Calculated properties

PtSr2Zn (No. 160) by r²SCAN+rVV10 -> exfoliation energy 41.6 meV/Å^2, exfoliation energy E_exf (dispersion term omitted) 33.77 meV/Å^2
chalcopyrite As2BeSn (No. 122) by r²SCAN, over all directions -> CBM effective mass 0.32 m0
Cu4S16Sn7 (No. 160), O interstitial by the study of a defect (r²SCAN, against HSE06's band edges) -> defect formation energy E_f (EF at midgap, most favorable chemical potentials) 1.76 eV, energy to form the interstitial from its elemental reservoir at a mid-gap Fermi level -0.80 eV
Al2CoY (No. 63) by r²SCAN+rVV10 -> mass per unit volume 4.79 g/cm³, energy relative to competing phases 22 meV/atom, atomisation energy per atom 4.69 eV per atom, Fermi-level density of states 0.74 per eV per atom
Ga2La4O (No. 139) by DFT-r2SCAN -> E_form -1.23 eV per atom
ordered Hf0.8Ti0.2C (No. 87) by DFT-r2SCAN -> E_form -1.04 eV per atom
Ba2LaBiO6 (C2/m) by DFT-HSE06 -> computed Eg (direct) 3.88 eV, computed band gap in the presence of spin-orbit coupling 3.61 eV, mass per unit volume 7.07 g/cm³, energy relative to competing phases -55 meV/atom; vs measured: optical gap = 1.77 eV (monoclinic double perovskite, powder, diffuse reflectance)
Nb2GeC MAX phase (P63/mmc) by DFT-r2SCAN -> computed energy gap 0.00 eV; vs measured: band gap = 0 eV (a metal, no gap)
AsGePt (No. 10) by DFT-r2SCAN -> E_form -0.42 eV per atom
CTa2Zr (No. 65), Si interstitial by DFT-r2SCAN -> Si-induced change in net cell magnetic moment (one atom added) 0.00 μ_B
La3Nd2Sn4 (No. 14), (100) surface plane by r²SCAN+rVV10 -> work function 4.32 eV
Gd3OTl (No. 221) by DFT-r2SCAN -> atomic volume 22.6 Å^3/atom